Computed values

| compound | symmetry | case | functional | strain energy per atom [meV/atom] | ⟨σ_∥⟩ (tension positive) [GPa] |
|---|---|---|---|---|---|
| orthorhombic KLaO6Ti2 | Amm2 | (001) in-plane biaxial strain of -2% | vdW-DF-C09 | 12.10 | -8.539 |